Calculated properties

1. zincblende gallium monophosphide, As at an interstitial site, at the lowest point of the migration energy curve: r2SCAN (remark: a rival form or path lies close; not checked against measurements) minimum principal component of the elastic dipole tensor, charge state -1, Fermi level at the valence band maximum (positive for expansion) 10.7 eV, intermediate principal value of the elastic dipole tensor (positive = expansive) for charge state -1, Fermi level at the VBM 13.7 eV, maximum principal elastic dipole, charge -1, EF − E_VBM = 0 (positive for expansion) 21.0 eV
2. zincblende zinc monosulfide (space group F-43m), complex formed by Cl at the S position and a S monovacancy, at the lowest point of the migration energy curve: HSE06 (remark: a rival form or path lies close; not checked against measurements) minimum principal component of the elastic dipole tensor, charge state +1, Fermi level at the valence band maximum (positive for expansion) -6.8 eV, intermediate principal value of the elastic dipole tensor (positive = expansive) for charge state +1, Fermi level at the VBM -2.4 eV, maximum principal elastic dipole, charge +1, EF − E_VBM = 0 (positive for expansion) 0.5 eV
3. bixbyite In2O3 (space group Ia-3), Ca on In's site next to a vacancy of In, in the lowest form on its migration path: r2SCAN (remark: the pair may not be bound; a rival form or path lies close; not checked against measurements) minimum principal component of the elastic dipole tensor, charge state -4, Fermi level at the valence band maximum (positive for expansion) 13.6 eV, intermediate principal value of the elastic dipole tensor (positive = expansive) for charge state -4, Fermi level at the VBM 15.2 eV, maximum principal elastic dipole, charge -4, EF − E_VBM = 0 (positive for expansion) 22.2 eV
4. diamond cubic elemental silicon (space group Fd-3m), complex formed by an As substitutional and N at an interstitial site, minimum-energy configuration at every charge state: r2SCAN lowest principal elastic dipole moment at charge 0 (positive sign: defect expands the lattice) 2.1 eV, median of the three elastic dipole tensor eigenvalues for the defect with charge 0 (positive when the crystal tends to expand) 2.4 eV, largest eigenvalue of the defect force-dipole tensor at charge 0 (positive when the defect expands the lattice) 14.4 eV